Formula, Space group, Functional, Result
MgPdZn11, C2/m, r²SCAN, mean Bader basin volume (Mg) 7.1 Å³; mean Bader basin volume (Pd) 19.3 Å³; mean Bader basin volume (Zn) 15.4 Å³
AgZnIn4, "P4/mmm, no. 123", r²SCAN, plasma frequency 7.43 eV; rms Fermi velocity 12.0 ×10⁵ m/s; resistivity times mean free path 11.1 ×10⁻¹⁶ Ω m²; lowest plasma frequency 7.10 eV; highest plasma frequency 7.59 eV; resistivity times mean free path along best axis 10.7 ×10⁻¹⁶ Ω m²